a-Se$_{0.55}$Ge$_{0.3}$S$_{0.15}$; r2SCAN+rVV10 (remark: a learned potential made the glass); density 3.806 g/cm³; Young's modulus 14.1 GPa; mean coordination 2.60; mean bond length 2.344 Å; formation energy -0.199 eV/atom
a-Si$_{0.61}$Al$_{0.39}$O$_{1.8}$; DFT-r2SCAN (remark: a learned potential made the glass); static dielectric constant 5.02
a-SiH (atomic ratio Si:H = 92:8, ρ = 2.230 g/cm³); DFT-r2SCAN (remark: a learned potential made the glass); static dielectric constant 15.1
a-Si$_{0.8}$Ca$_{0.13}$B$_{0.07}$O$_x$; r2SCAN+rVV10 (remark: a learned potential made the glass); density 2.332 g/cm³; Young's modulus 60.2 GPa; mean coordination of the cations 4.17; mean bond length 1.749 Å; formation energy -2.97 eV/atom
amorphous silicon aluminum titanium oxynitride (Si$_{0.64}$Al$_{0.3}$Ti$_{0.06}$O$_{1.662}$N$_{0.125}$); DFT-r2SCAN (remark: a learned potential made the glass); calculated gap with tail states 2.54 eV
amorphous Al74La18Hf8 oxide; DFT-r2SCAN (remark: a learned potential made the glass); static dielectric constant 13.5
amorphous As39Sb28S33; r2SCAN with HSE06's shift (remark: a learned potential made the glass; this method failed a lab check: Tauc gap, between like materials); calculated Tauc gap 0.981 eV
a-Si$_{0.75}$K$_{0.25}$O$_{1.63}$; DFT-r2SCAN (remark: a learned potential made the glass); static dielectric constant 5.08
amorphous Ge52Zr30Ti18 oxide; DFT-r2SCAN (remark: a learned potential made the glass); static dielectric constant 12.8
amorphous Ti$_{0.32}$Zr$_{0.26}$W$_{0.24}$B$_{0.18}$ alloy; DFT-r2SCAN (remark: a learned potential made the glass); density 8.553 g/cm³; mean coordination 11.9; mean bond length 2.855 Å; formation energy -0.0120 eV/atom
a-Sn$_{0.64}$Zr$_{0.25}$Ga$_{0.11}$O$_{1.94}$; r2SCAN with HSE06's shift (remark: a learned potential made the glass); refractive index at 633 nm 2.071
a-Zr$_{0.77}$Al$_{0.23}$O$_x$; r2SCAN with HSE06's shift (remark: a learned potential made the glass); calculated Tauc gap 5.22 eV; refractive index at 633 nm 2.106
a-Zr$_{0.95}$Sr$_{0.05}$O$_x$; r2SCAN+rVV10 (remark: a learned potential made the glass); density 5.499 g/cm³; Young's modulus 141 GPa; mean coordination of the cations 6.63; mean bond length 2.164 Å; formation energy -3.66 eV/atom
a-Se$_{0.61}$S$_{0.2}$Sb$_{0.13}$As$_{0.06}$; DFT-r2SCAN (remark: a learned potential made the glass); static dielectric constant 12.0
a-Nb$_{0.63}$Ti$_{0.37}$O$_{2.31}$; DFT-r2SCAN (remark: a learned potential made the glass); static dielectric constant 26.3
amorphous In57Si28Sn15 oxide; r2SCAN with HSE06's shift (remark: a learned potential made the glass); refractive index at 633 nm 1.912
amorphous silicon magnesium oxynitride (Si$_{0.62}$Mg$_{0.38}$O$_{0.572}$N$_{0.699}$); r2SCAN with HSE06's shift (remark: a learned potential made the glass); calculated Tauc gap 4.62 eV; refractive index at 633 nm 1.839
a-Al$_{0.38}$Ba$_{0.33}$Si$_{0.15}$Ca$_{0.14}$O$_{1.34}$; r2SCAN+rVV10 (remark: a learned potential made the glass); density 3.950 g/cm³; Young's modulus 61.7 GPa; mean coordination of the cations 5.28; mean bond length 2.291 Å; formation energy -3.22 eV/atom
amorphous silicon yttrium calcium oxynitride (Si$_{0.75}$Y$_{0.17}$Ca$_{0.08}$O$_{0.334}$N$_{1.001}$); r2SCAN with HSE06's shift (remark: a learned potential made the glass); calculated Tauc gap 4.19 eV; refractive index at 633 nm 1.990
amorphous silicon yttrium aluminum oxynitride (Si$_{0.55}$Y$_{0.28}$Al$_{0.17}$O$_{1.041}$N$_{0.49}$); DFT-r2SCAN (remark: a learned potential made the glass); static dielectric constant 10.3
a-Hf$_{0.51}$W$_{0.23}$La$_{0.17}$Al$_{0.09}$O$_{2.1}$; DFT-r2SCAN (remark: a learned potential made the glass); static dielectric constant 17.2
a-La$_{0.31}$Te$_{0.69}$O$_{1.84}$; r2SCAN with HSE06's shift (remark: a learned potential made the glass); calculated Tauc gap 3.83 eV; refractive index at 633 nm 2.061
a-Hf$_{0.61}$Ti$_{0.25}$Ta$_{0.14}$O$_{2.07}$; r2SCAN with HSE06's shift (remark: a learned potential made the glass); calculated Tauc gap 4.33 eV; refractive index at 633 nm 2.177
amorphous Si64Ta36 oxide; DFT-HSE06 (remark: a learned potential made the glass); calculated gap with tail states 5.26 eV
amorphous silicon tantalum oxynitride (Si$_{0.61}$Ta$_{0.39}$O$_{1.238}$N$_{0.638}$); DFT-r2SCAN (remark: a learned potential made the glass); formation energy -2.178 eV/atom
amorphous Fe71B16Zr13; DFT-r2SCAN (remark: a learned potential made the glass); density 7.235 g/cm³; mean coordination 12.1; mean bond length 2.580 Å; formation energy -0.00676 eV/atom
glassy 62.1HfO2-20.7Al2O3-17.2Ta2O5 (mol%); DFT-r2SCAN (remark: a learned potential made the glass); static dielectric constant 15.5
glassy 76.9SnO2-9.9Ga2O3-13.2HfO2 (mol%); r2SCAN+rVV10 (remark: a learned potential made the glass); density 6.862 g/cm³; Young's modulus 130 GPa; mean coordination of the cations 5.84; mean bond length 2.052 Å; formation energy -2.02 eV/atom
amorphous Sb30Ga12Se33Te25; r2SCAN with HSE06's shift (remark: a learned potential made the glass); refractive index at 1550 nm 3.685
amorphous silicon aluminum calcium oxynitride (Si$_{0.64}$Al$_{0.27}$Ca$_{0.09}$O$_{1.226}$N$_{0.366}$); r2SCAN with HSE06's shift (remark: a learned potential made the glass); calculated Tauc gap 5.75 eV; refractive index at 633 nm 1.660
a-Zn$_{0.6}$Ge$_{0.2}$Sn$_{0.2}$O$_{1.4}$; DFT-r2SCAN (remark: a learned potential made the glass); static dielectric constant 12.3
amorphous Hf30Sn26Zn26In18 oxide; DFT-r2SCAN (remark: a learned potential made the glass); static dielectric constant 16.0